orthorhombic Cl2 F2 Tc1 (Immm, no. 71) was studied in r2SCAN+rVV10, where its electron mass (along a) equals 3.9 m_e and its electron mass (along b) equals 17 m_e.
Within r2SCAN+U, MnVSb2O8 (Cmmm) is found to have an electron mass (along c) of 2.3 m_e, an electron mass (along b) of 10 m_e and an electron mass (along a) of 11 m_e.